Calculated properties

* tetragonal GaAs [No. 119], neutral Ga vacancy defect, (001)-oriented, in-plane biaxial strain of -2%, supercell size 32 atoms: DFT-PBE average displacement of first-nearest-neighbor atoms away from the defect site -0.287 Å, largest displacement magnitude among host-lattice atoms 0.305 Å
* tetragonal TiLi$_2$F$_6$ [No. 136], neutral F vacancy defect (site 2 of 2), calculated in a cell of 36 atoms: DFT-PBE average displacement of first-nearest-neighbor atoms away from the defect site 0.296 Å, largest displacement magnitude among host-lattice atoms 0.430 Å
* stannite ZnCu$_2$GeS$_4$ [No. 121], neutral Zn vacancy defect, calculated in a cell of 32 atoms: DFT-PBEsol average displacement of first-nearest-neighbor atoms away from the defect site -0.142 Å, largest displacement magnitude among host-lattice atoms 0.147 Å
* hexagonal Ge$_5$Si [No. 186], neutral Ge vacancy defect (site 2 of 5), calculated in a cell of 36 atoms: DFT-PBE average displacement of first-nearest-neighbor atoms away from the defect site -0.370 Å, largest displacement magnitude among host-lattice atoms 0.441 Å
* wurtzite CdO [P63mc], neutral Cd vacancy, under -1% of biaxial strain in the (0001) plane, 36-atom cell: DFT-PBEsol average displacement of first-nearest-neighbor atoms away from the defect site 0.327 Å, largest displacement magnitude among host-lattice atoms 0.925 Å
* tetragonal Ga$_2$PAs [No. 115], neutral antisite P on the As sublattice, calculated in a cell of 32 atoms: DFT-PBE average displacement of first-nearest-neighbor atoms away from the defect site -0.065 Å, largest displacement magnitude among host-lattice atoms 0.068 Å
* monoclinic Al$_5$Co$_4$Ti$_3$ [No. 6], neutral antisite Al on the Ti sublattice (site 2 of 3), calculated in a cell of 24 atoms: DFT-PBEsol average displacement of first-nearest-neighbor atoms away from the defect site 0.003 Å, largest displacement magnitude among host-lattice atoms 0.120 Å
* Al2TaVO8 [Cm], neutral O vacancy (site 5 of 8), 36-atom cell: DFT-PBEsol average displacement of first-nearest-neighbor atoms away from the defect site 0.369 Å, largest displacement magnitude among host-lattice atoms 0.509 Å
* rhombohedral SnZnO$_3$ [No. 155], neutral antisite Sn on the Zn sublattice, calculated in a cell of 40 atoms: DFT-PBE average displacement of first-nearest-neighbor atoms away from the defect site -0.004 Å, largest displacement magnitude among host-lattice atoms 0.259 Å
* tetragonal Mo$_2$Ti$_2$CN [No. 119], neutral N vacancy defect, calculated in a cell of 30 atoms: DFT-PBEsol average displacement of first-nearest-neighbor atoms away from the defect site -0.015 Å, largest displacement magnitude among host-lattice atoms 0.053 Å
* tetragonal RbCsO [No. 119], neutral O vacancy defect, (001)-oriented, in-plane biaxial strain of -0.5%, supercell size 24 atoms: DFT-PBEsol average displacement of first-nearest-neighbor atoms away from the defect site 0.170 Å, largest displacement magnitude among host-lattice atoms 0.231 Å
* hexagonal WZrN$_2$ [No. 187], neutral N vacancy defect (next to 2 W and 3 Zr), calculated in a cell of 32 atoms: DFT-PBEsol average displacement of first-nearest-neighbor atoms away from the defect site -0.072 Å, largest displacement magnitude among host-lattice atoms 0.161 Å
* tetragonal MgO [No. 139], neutral Mg vacancy defect, (001)-oriented, in-plane biaxial strain of -1.2%, supercell size 32 atoms: DFT-PBE average displacement of first-nearest-neighbor atoms away from the defect site 0.097 Å, largest displacement magnitude among host-lattice atoms 0.115 Å
* monoclinic FeAgRb$_4$F$_8$ [No. 12], neutral Rb vacancy defect (site 1 of 2), calculated in a cell of 28 atoms: DFT-PBEsol (remark: not the ground state) average displacement of first-nearest-neighbor atoms away from the defect site 0.156 Å, largest displacement magnitude among host-lattice atoms 0.356 Å
* tetragonal CuBa$_2$HgO$_4$ [No. 123], neutral O vacancy defect (5-fold site), calculated in a cell of 32 atoms: DFT-PBEsol average displacement of first-nearest-neighbor atoms away from the defect site -0.113 Å, largest displacement magnitude among host-lattice atoms 0.146 Å
* InGa3AlSb5 [Cm], neutral Al-on-Ga antisite (site 2 of 3), 30-atom cell: DFT-PBE average displacement of first-nearest-neighbor atoms away from the defect site 0.004 Å, largest displacement magnitude among host-lattice atoms 0.006 Å
* monoclinic ZnMgO$_2$ [No. 8], neutral O vacancy defect (next to 1 Mg and 3 Zn), (11$\bar{2}$0)-oriented, in-plane biaxial strain of +3%, supercell size 32 atoms: DFT-PBEsol average displacement of first-nearest-neighbor atoms away from the defect site 0.029 Å, largest displacement magnitude among host-lattice atoms 0.822 Å
* monoclinic Si$_2$CGe [No. 8], neutral C vacancy defect (site 1 of 3), calculated in a cell of 36 atoms: DFT (LDA) average displacement of first-nearest-neighbor atoms away from the defect site -0.202 Å, largest displacement magnitude among host-lattice atoms 1.194 Å
* rhombohedral AlLuO$_3$ [No. 161], neutral Al vacancy defect, calculated in a cell of 40 atoms: DFT-PBEsol average displacement of first-nearest-neighbor atoms away from the defect site 0.118 Å, largest displacement magnitude among host-lattice atoms 0.411 Å
* orthorhombic Ti$_3$NbO$_8$ [No. 25], neutral O vacancy defect (site 2 of 6), calculated in a cell of 24 atoms: DFT-PBE average displacement of first-nearest-neighbor atoms away from the defect site -0.121 Å, largest displacement magnitude among host-lattice atoms 0.254 Å
* monoclinic AlGa$_2$P$_2$As [No. 8], neutral antisite P on the As sublattice, calculated in a cell of 36 atoms: DFT-PBEsol average displacement of first-nearest-neighbor atoms away from the defect site -0.064 Å, largest displacement magnitude among host-lattice atoms 0.071 Å
* GeSiO4 [Cmmm], neutral O vacancy (next to 1 Ge and 2 Si), under +1.6% of biaxial strain in the (001) plane ({001} on the underlying tetragonal axes), 24-atom cell: DFT-PBE average displacement of first-nearest-neighbor atoms away from the defect site -0.178 Å, largest displacement magnitude among host-lattice atoms 0.739 Å
* monoclinic Ge$_2$Sb$_2$Te$_5$ [No. 8], neutral Sb vacancy defect (site 1 of 2), calculated in a cell of 36 atoms: DFT-PBE average displacement of first-nearest-neighbor atoms away from the defect site 0.030 Å, largest displacement magnitude among host-lattice atoms 0.472 Å
* Y2Sc2InN5 [R3m], neutral Y-on-Sc antisite (site 1 of 2), 30-atom cell: DFT-r2SCAN average displacement of first-nearest-neighbor atoms away from the defect site 0.067 Å, largest displacement magnitude among host-lattice atoms 0.077 Å